DFT results

compound, symmetry, system, functional, remark, result
ordered In0.25Al0.75As, P-43m, +1.5% uniaxial deformation along [001], PBE, -, softest optical mode frequency at q = 0 (negative if unstable) 68.93 1/cm
CuAg2Co, R3m, -, EAM (force field), -, single-crystal elastic constant C44 36.08 GPa; ν_VRH 0.355; v_L (polycrystal) 4.320 km s⁻¹; transverse acoustic velocity v_T in polycrystalline form 2.046 km s⁻¹; Debye temperature from elastic constants 280.6 K
Pb2ZrHfBa4O12, P4/mmm, -, r2SCAN, doubtful, harmonic average of the effective mass of holes over crystal directions 0.890 m_0
SnNi3PbS2, R-3m, -, PBE, -, calculated bandgap 0.0 eV